{"compound": "Li2V2(PO4)3", "space_group": "P21/c", "method": "HSE06", "calculated energy band gap [eV]": 1.6}
{"compound": "Ga2 Ge1 Sc5", "space_group": "I4/mcm", "method": "r2SCAN", "magnetic polarization J [T]": 0.057, "spin polarisation at the Fermi level [%]": 35}
{"compound": "C10H6CuN4O4", "space_group": "P21/c", "method": "r2SCAN+rVV10", "mean Cu Bader volume [Å3]": 10.5, "mean C Bader volume [Å3]": 8.0, "mean O Bader volume [Å3]": 16.2, "mean N Bader volume [Å3]": 13.7, "mean H Bader volume [Å3]": 5.5}
{"compound": "Cs1 La1 O3 Pb1", "space_group": "P2_1/m", "method": "r2SCAN+rVV10", "hole effective mass at 13° from [101] [m_0]": 4.4, "effective mass of holes in the b direction [m_0]": 6.4, "hole effective mass at 2° from [10−1] [m_0]": 7.6}
{"compound": "Ti4Zn5", "space_group": "I4/mmm", "method": "r2SCAN", "magnetic moment per atom [μB per atom]": 0.0}
{"compound": "SrMgAl", "space_group": "Pnma", "method": "r2SCAN", "formation energy per atom [eV/atom]": -0.2}
{"compound": "Mg1 Pt8 Sr3", "space_group": "R3m", "method": "r2SCAN", "mean Bader effective charge QB of Sr [e]": 1.38, "mean Bader effective charge QB of Mg [e]": 1.58, "mean Bader effective charge QB of Pt [e]": -0.71}
{"compound": "RbSrLaBr6", "space_group": "P-31c", "method": "r2SCAN+rVV10", "average volume per atom [A^3/atom]": 41}